Relaxed structures from a DFT study of Si(OEt)4 adsorbed on bare hexagonal La2O3(0001)

They can include metastable forms and reference structures, such as a clean host or a free molecule. Learned potentials proposed many of the starting structures, and made any amorphous part.

A slab (C8H20La36O58Si), relaxed in r2SCAN+rVV10 with the first 45 atoms held:
123
Lattice="11.7859 0 0 -5.893 10.2069 0 0 0 34" pbc="T T F"
O 1.963 1.134 5
O 5.891 1.134 5
O 9.82 1.134 5
O -0.001 4.536 5
O 3.927 4.536 5
O 7.856 4.536 5
O -1.966 7.938 5
O 1.963 7.938 5
O 5.891 7.938 5
La -0.001 2.267 5.603
La 3.928 2.267 5.603
La 7.856 2.267 5.603
La -1.965 5.67 5.603
La 1.963 5.67 5.603
La 5.892 5.67 5.603
La -3.93 9.072 5.603
La -0.001 9.072 5.603
La 3.928 9.072 5.603
O 3.926 0 7.106
O 7.855 0 7.106
O 11.784 0 7.106
O 1.962 3.402 7.106
O 5.891 3.402 7.106
O 9.819 3.402 7.106
O -0.002 6.805 7.106
O 3.926 6.805 7.106
O 7.855 6.805 7.106
La 1.96 1.131 8.585
La 5.888 1.131 8.585
La 9.817 1.131 8.585
La -0.005 4.533 8.585
La 3.924 4.533 8.585
La 7.853 4.533 8.585
La -1.969 7.936 8.585
La 1.96 7.936 8.585
La 5.888 7.936 8.585
O -0.004 2.265 9.241
O 3.924 2.265 9.241
O 7.853 2.265 9.241
O -1.968 5.668 9.241
O 1.96 5.668 9.241
O 5.889 5.668 9.241
O -3.933 9.07 9.241
O -0.004 9.07 9.241
O 3.924 9.07 9.241
O 1.938 1.119 11.025
O 5.911 1.117 11.025
O 9.819 1.146 11.021
O 0.001 4.529 11.034
O 7.847 4.531 11.034
O 3.926 4.557 11.03
O -1.967 7.943 11.03
O 1.945 7.929 11.024
O 5.903 7.927 11.023
La -0.006 2.263 11.683
La 3.925 2.263 11.677
La 7.856 2.263 11.682
La -1.968 5.669 11.672
La 1.962 5.671 11.685
La 5.888 5.671 11.686
La -3.934 9.07 11.682
La -0.003 9.069 11.684
La 3.925 9.069 11.696
O 3.919 0.054 13.122
O 2.008 3.365 13.128
O 5.848 3.357 13.13
O -1.973 3.423 13.176
O -3.898 6.793 13.167
O -0.035 6.786 13.167
O 3.92 6.891 13.188
O 2.044 10.17 13.202
O 5.813 10.159 13.2
La 1.979 1.146 14.645
La 5.875 1.151 14.647
La -0.023 4.543 14.641
La 3.923 4.509 14.647
La 7.873 4.54 14.642
La -1.969 7.919 14.632
La 9.815 1.187 14.698
La 1.912 7.905 14.698
La 5.942 7.909 14.697
O 0.025 2.297 15.215
O 7.825 2.298 15.23
O 1.952 5.623 15.199
O 5.896 5.623 15.187
O -3.886 9.088 15.213
O -0.047 9.088 15.198
O 3.925 2.264 15.307
O -1.968 5.669 15.315
O 3.928 9.038 15.521
O 9.802 0.596 17.166
H 7.772 6.894 17.181
H 0.056 6.951 17.232
O 5.477 8.35 17.167
O 2.369 8.353 17.168
Si 3.924 9.113 17.261
H 0.632 9.31 17.682
H 9.329 2.465 17.791
H -4.557 9.234 17.752
H 0.032 2.169 17.887
C 7.316 7.127 18.148
C 6.561 8.437 18.096
C 1.279 8.52 18.08
C 9.785 1.565 18.219
C 0.492 7.233 18.195
H 6.655 6.301 18.413
H 1.128 6.41 18.527
C -0.603 1.855 18.718
H -3.666 7.185 18.886
H -0.327 7.354 18.908
H 9.146 1.205 19.027
H 1.657 8.847 19.049
O 3.927 9.111 18.971
H 6.183 8.714 19.08
H -0.177 0.964 19.181
H 4.709 7.235 19.394
H -0.626 2.653 19.463
H 2.977 7.384 19.614
C 3.925 7.926 19.733
C 4.135 8.273 21.192
H 5.089 8.786 21.332
H 3.342 8.938 21.54
H 4.13 7.374 21.812

A slab (C8H20La36O58Si), relaxed in r2SCAN+rVV10 with the first 45 atoms held:
123
Lattice="11.7859 0 0 -5.893 10.2069 0 0 0 34" pbc="T T F"
O 1.963 1.134 5
O 5.891 1.134 5
O 9.82 1.134 5
O -0.001 4.536 5
O 3.927 4.536 5
O 7.856 4.536 5
O -1.966 7.938 5
O 1.963 7.938 5
O 5.891 7.938 5
La -0.001 2.267 5.603
La 3.928 2.267 5.603
La 7.856 2.267 5.603
La -1.965 5.67 5.603
La 1.963 5.67 5.603
La 5.892 5.67 5.603
La -3.93 9.072 5.603
La -0.001 9.072 5.603
La 3.928 9.072 5.603
O 3.926 0 7.106
O 7.855 0 7.106
O 11.784 0 7.106
O 1.962 3.402 7.106
O 5.891 3.402 7.106
O 9.819 3.402 7.106
O -0.002 6.805 7.106
O 3.926 6.805 7.106
O 7.855 6.805 7.106
La 1.96 1.131 8.585
La 5.888 1.131 8.585
La 9.817 1.131 8.585
La -0.005 4.533 8.585
La 3.924 4.533 8.585
La 7.853 4.533 8.585
La -1.969 7.936 8.585
La 1.96 7.936 8.585
La 5.888 7.936 8.585
O -0.004 2.265 9.241
O 3.924 2.265 9.241
O 7.853 2.265 9.241
O -1.968 5.668 9.241
O 1.96 5.668 9.241
O 5.889 5.668 9.241
O -3.933 9.07 9.241
O -0.004 9.07 9.241
O 3.924 9.07 9.241
O 1.954 1.129 11.035
O 5.894 1.127 11.03
O 9.817 1.157 11.025
O 0.008 4.525 11.021
O 3.925 4.54 11.034
O 7.838 4.525 11.023
O 1.936 7.924 11.025
O 5.909 7.923 11.03
O -1.967 7.952 11.024
La -0.006 2.268 11.683
La 3.926 2.265 11.672
La 7.853 2.267 11.682
La -1.97 5.668 11.695
La 1.956 5.667 11.681
La 5.893 5.667 11.686
La -3.931 9.067 11.686
La -0.005 9.069 11.684
La 3.921 9.071 11.677
O 3.908 6.859 13.129
O 2.01 10.179 13.122
O 5.834 10.182 13.128
O 3.928 0.032 13.167
O 1.982 3.391 13.176
O 5.863 3.375 13.167
O -1.967 3.488 13.201
O -0.077 6.747 13.202
O -3.854 6.761 13.187
La 1.977 1.144 14.641
La 5.873 1.14 14.633
La 9.821 1.109 14.644
La 3.92 4.514 14.642
La 1.983 7.939 14.647
La 5.869 7.95 14.646
La 0.044 4.508 14.7
La 7.803 4.502 14.695
La -1.97 7.994 14.697
O 0.008 2.225 15.218
O 7.845 2.216 15.211
O 2.002 5.676 15.229
O 5.847 5.685 15.187
O -3.968 9.1 15.196
O 0.033 9.099 15.202
O 3.925 2.265 15.316
O 3.923 9.071 15.306
O -1.998 5.681 15.521
H 6.013 3.414 17.169
O 8.416 4.682 17.164
O -0.462 4.816 17.169
O -1.816 7.373 17.167
H -1.894 10.08 17.225
Si -1.933 5.647 17.26
H 8.312 2.722 17.75
H -0.132 8.416 17.688
H 1.387 4.274 17.796
H -0.132 2.281 17.892
C 6.438 3.693 18.138
C 7.95 3.698 18.092
C -1.14 8.242 18.081
C 0.38 4.339 18.223
C -1.875 9.56 18.188
H 6.049 4.678 18.402
H -2.908 9.409 18.506
C -0.081 2.988 18.723
H 4.516 0.006 18.908
H 6.087 2.967 18.874
H 0.394 5.072 19.031
O -1.94 5.647 18.971
H 8.375 3.89 19.077
H -1.047 7.754 19.051
H -1.065 3.074 19.185
H 7.826 5.917 19.372
H 0.618 2.603 19.469
H -2.957 7.33 19.629
C -2.971 6.237 19.73
C -2.797 5.858 21.186
H 8.943 4.774 21.309
H -1.826 6.197 21.551
H -3.578 6.31 21.802

A slab (C8H20La36O58Si), relaxed in r2SCAN+rVV10 with the first 45 atoms held:
123
Lattice="11.7859 0 0 -5.893 10.2069 0 0 0 34" pbc="T T F"
O 1.963 1.134 5
O 5.891 1.134 5
O 9.82 1.134 5
O -0.001 4.536 5
O 3.927 4.536 5
O 7.856 4.536 5
O -1.966 7.938 5
O 1.963 7.938 5
O 5.891 7.938 5
La -0.001 2.267 5.603
La 3.928 2.267 5.603
La 7.856 2.267 5.603
La -1.965 5.67 5.603
La 1.963 5.67 5.603
La 5.892 5.67 5.603
La -3.93 9.072 5.603
La -0.001 9.072 5.603
La 3.928 9.072 5.603
O 3.926 0 7.106
O 7.855 0 7.106
O 11.784 0 7.106
O 1.962 3.402 7.106
O 5.891 3.402 7.106
O 9.819 3.402 7.106
O -0.002 6.805 7.106
O 3.926 6.805 7.106
O 7.855 6.805 7.106
La 1.96 1.131 8.585
La 5.888 1.131 8.585
La 9.817 1.131 8.585
La -0.005 4.533 8.585
La 3.924 4.533 8.585
La 7.853 4.533 8.585
La -1.969 7.936 8.585
La 1.96 7.936 8.585
La 5.888 7.936 8.585
O -0.004 2.265 9.241
O 3.924 2.265 9.241
O 7.853 2.265 9.241
O -1.968 5.668 9.241
O 1.96 5.668 9.241
O 5.889 5.668 9.241
O -3.933 9.07 9.241
O -0.004 9.07 9.241
O 3.924 9.07 9.241
O 1.974 1.123 11.016
O 5.888 1.137 11.036
O 9.803 1.122 11.024
O -0.002 4.549 11.022
O 3.9 4.52 11.029
O 7.875 4.52 11.026
O -1.974 7.934 11.035
O 1.965 7.932 11.031
O 5.889 7.964 11.029
La -0.001 2.263 11.698
La 3.917 2.261 11.687
La 7.856 2.265 11.684
La -1.965 5.664 11.684
La 1.957 5.666 11.681
La 5.889 5.667 11.674
La -3.933 9.078 11.687
La -0.004 9.069 11.672
La 3.924 9.072 11.681
O 5.884 3.459 13.124
O 3.974 6.774 13.121
O 7.802 6.772 13.125
O 0.002 0.098 13.207
O 1.876 3.341 13.207
O -1.887 3.355 13.194
O -0.002 6.831 13.164
O -1.953 10.197 13.173
O 1.936 10.183 13.165
La 5.89 1.11 14.633
La 3.948 4.544 14.636
La 7.835 4.546 14.645
La -1.95 7.943 14.633
La 1.947 7.943 14.628
La 5.89 7.91 14.637
La 2.009 1.102 14.742
La 9.769 1.1 14.689
La -0.003 4.589 14.694
O 3.968 2.283 15.209
O 7.81 2.281 15.187
O -2.002 5.698 15.195
O 1.999 5.697 15.201
O -3.927 9.022 15.205
O 3.918 9.02 15.204
O 5.888 5.668 15.305
O -0.002 9.068 15.3
O -0.024 2.274 15.541
H 2.064 10.188 17.139
O 10.352 1.28 17.154
O 0.142 3.988 17.161
H 0.102 6.706 17.189
O 1.46 1.417 17.27
Si -0.008 2.263 17.278
H 4.072 0.919 17.404
H -2.713 9.588 17.42
H 1.814 5.017 17.742
H 4.359 9.536 17.768
C 3.439 0.264 18.008
C 8.363 0.287 18.108
C 9.876 0.307 18.088
C 0.787 4.862 18.091
C 0.068 6.192 18.154
H 7.958 1.274 18.341
C 2.189 0.998 18.434
H -0.982 6.058 18.423
H 0.541 6.842 18.893
H 2.112 9.782 18.854
H -1.884 10.153 18.884
H 1.546 0.361 19.047
H 2.436 1.879 19.032
O -0.098 2.308 18.986
H 10.283 0.521 19.077
H 0.83 4.384 19.071
H 9.651 2.577 19.276
H -1.152 4.005 19.537
C -1.167 2.915 19.673
C -1.066 2.585 21.148
H 10.674 1.505 21.303
H -0.117 2.942 21.552
H 9.906 3.05 21.708

A slab (C8H20La36O58Si), relaxed in r2SCAN+rVV10 with the first 45 atoms held:
123
Lattice="11.7859 0 0 -5.893 10.2069 0 0 0 34" pbc="T T F"
O 1.963 1.134 5
O 5.891 1.134 5
O 9.82 1.134 5
O -0.001 4.536 5
O 3.927 4.536 5
O 7.856 4.536 5
O -1.966 7.938 5
O 1.963 7.938 5
O 5.891 7.938 5
La -0.001 2.267 5.603
La 3.928 2.267 5.603
La 7.856 2.267 5.603
La -1.965 5.67 5.603
La 1.963 5.67 5.603
La 5.892 5.67 5.603
La -3.93 9.072 5.603
La -0.001 9.072 5.603
La 3.928 9.072 5.603
O 3.926 0 7.106
O 7.855 0 7.106
O 11.784 0 7.106
O 1.962 3.402 7.106
O 5.891 3.402 7.106
O 9.819 3.402 7.106
O -0.002 6.805 7.106
O 3.926 6.805 7.106
O 7.855 6.805 7.106
La 1.96 1.131 8.585
La 5.888 1.131 8.585
La 9.817 1.131 8.585
La -0.005 4.533 8.585
La 3.924 4.533 8.585
La 7.853 4.533 8.585
La -1.969 7.936 8.585
La 1.96 7.936 8.585
La 5.888 7.936 8.585
O -0.004 2.265 9.241
O 3.924 2.265 9.241
O 7.853 2.265 9.241
O -1.968 5.668 9.241
O 1.96 5.668 9.241
O 5.889 5.668 9.241
O -3.933 9.07 9.241
O -0.004 9.07 9.241
O 3.924 9.07 9.241
O 1.932 1.122 11.031
O 5.909 1.113 11.012
O 9.82 1.152 11.007
O 0.023 4.499 11.026
O 7.815 4.513 11.028
O 3.934 4.56 11.02
O 1.939 7.937 11.032
O 5.902 7.926 11.046
O -1.954 7.982 11.065
La 7.854 2.25 11.685
La -0.018 2.251 11.689
La 3.93 2.261 11.687
La -1.968 5.657 11.674
La 1.959 5.669 11.673
La 5.891 5.669 11.685
La -3.94 9.076 11.696
La 0.014 9.091 11.705
La 3.917 9.086 11.669
O 7.947 0.013 13.13
O 9.77 3.464 13.127
O -3.836 6.739 13.098
O -0.028 6.683 13.138
O 5.807 10.183 13.135
O 3.923 0.208 13.229
O 5.739 3.3 13.242
O 2.121 3.373 13.245
O 3.875 6.845 13.166
La 9.793 1.112 14.649
La 7.894 4.542 14.639
La -1.974 7.89 14.609
La 2.007 7.917 14.639
La 5.846 7.96 14.607
La 1.938 1.135 14.694
La 3.915 4.542 14.663
La -0.007 4.568 14.675
La 5.883 1.139 14.754
O 0.017 9.016 15.044
O -0.05 2.29 15.139
O 5.918 5.706 15.096
O -3.945 9.019 15.069
O 7.87 2.285 15.24
O -1.966 5.675 15.329
O 1.965 5.677 15.275
O 3.921 9.07 15.336
O 3.896 2.336 15.789
H 5.347 4.234 16.921
O 2.309 1.16 17.123
O 5.312 1.039 17.179
H 3.891 5.236 17.219
H 0.34 0.838 17.463
Si 3.829 1.859 17.514
H -0.322 8.569 17.476
H -4.338 8.829 17.512
H 7.142 0.288 17.623
C 4.599 4.518 17.676
C 1.282 0.696 18.009
C 6.152 0.332 18.097
O 3.904 3.404 18.147
H 5.828 6.119 18.431
C -0.237 9.142 18.401
C -4.442 9.452 18.404
C 5.316 5.229 18.807
H 1.259 1.338 18.89
H -1.207 9.187 18.893
H 6.262 0.914 19.014
H 6.469 9.12 18.969
H -3.557 9.332 19.026
O 3.69 1.184 19.082
H 0.47 8.631 19.059
H 6.054 4.569 19.264
H 4.603 5.532 19.575
H 4.957 2.457 20.122
C 4.188 1.692 20.292
H 2.618 3.126 20.605
H 4.664 0.866 20.841
C 3.074 2.288 21.134
H 2.305 1.539 21.332
H 3.457 2.647 22.093

The free adsorbate (C8H20O4Si), relaxed in r2SCAN+rVV10:
33
C8H20O4Si
Si -0.004 0.218 -0.53
C -3.08 -2.077 -1.439
C -1.689 -1.811 -0.914
O -1.398 -0.423 -1.059
H -3.147 -1.796 -2.49
H -3.816 -1.496 -0.881
H -3.326 -3.135 -1.344
H -0.948 -2.398 -1.468
H -1.616 -2.098 0.143
C 2.051 -2.556 -0.109
C 2.373 -1.124 -0.476
O 1.29 -0.515 -1.177
H 2.909 -3.025 0.378
H 1.205 -2.591 0.58
H 1.803 -3.133 -1
H 2.608 -0.545 0.422
H 3.236 -1.082 -1.144
C 0.597 4.018 -1.395
C 0.985 2.672 -0.831
O -0.111 1.772 -0.984
H 0.348 3.926 -2.453
H -0.274 4.414 -0.872
H 1.42 4.726 -1.29
H 1.862 2.272 -1.353
H 1.244 2.761 0.232
C -0.399 0.194 3.409
C -0.786 0.594 2.005
O 0.169 0.057 1.089
H 0.593 0.575 3.654
H -1.114 0.595 4.129
H -0.382 -0.892 3.505
H -1.786 0.217 1.756
H -0.814 1.685 1.906
